* BaLaLuTiO6 (space group Pc, monoclinic): r2SCAN magnetic moment 0.00 μB/atom
* CoAl(BO3)2 (space group R-3, rhombohedral): r2SCAN+U+rVV10 bulk modulus 238 GPa